{"compound": "Tl2SnSb3O12", "space_group": "P312", "system": "element: Tl", "method": "DFT-r2SCAN", "average Tl 4f7/2 screening shift [eV]": -0.61}
{"compound": "ZnSiCO", "space_group": "R3m", "method": "DFT-r2SCAN", "volume per atom [Å3/atom]": 10.8}
{"compound": "B4AsP3", "space_group": "P-43m", "system": "temperature: 300", "method": "DFT-r2SCAN", "largest principal value of the r2SCAN BTE lattice thermal conductivity tensor at room temperature [W/(m·K)]": 334.90, "direction-averaged phonon thermal conductivity of the isotopically pure crystal at room temperature from the Boltzmann transport equation with r2SCAN [W/(m·K)]": 354.49, "Γ_4ph/Γ_total of heat-carrying phonons at room temperature (r2SCAN, BTE) [%]": 2.7, "phonon mean free path at 50% cumulative lattice thermal conductivity at room temperature (BTE, r2SCAN) [nm]": 865.9, "aa component of the lattice thermal conductivity tensor at room temperature (BTE with r2SCAN force constants) [W/(m·K)]": 334.90, "κL along b at room temperature (r2SCAN, phonon BTE) [W/(m·K)]": 334.90}
{"compound": "W2Tc5Ge2", "space_group": "I4/mmm", "method": "DFT-r2SCAN", "bulk modulus [GPa]": 278}